DFT results

compound	case	functional	remark	result
Ir(111)-(2×2) with 0.25 ML of O in fcc sites	Cl atom (in Cl2P; bonded to P) of reacted PCl3 (split into Cl2P (on Ir and O) and Cl (on Ir)), coverage 0.98 per nm²	r²SCAN+rVV10	other products may be lower	d_Cl-P 2.01 angstrom; height along the surface normal, measured from the adsorbate-free slab's topmost heavy atom 2.7 angstrom
bare, unpassivated (110) InP	Cl atom (bonded to P of the surface) of reacted Cl2 (split into Cl (on In) and Cl (on P)), coverage 0.68 per nm²	r²SCAN+rVV10	other products may be lower	adsorbate–substrate bond distance d(Cl–P) 2.08 angstrom; height along the surface normal, measured from the adsorbate-free slab's topmost heavy atom 1.1 angstrom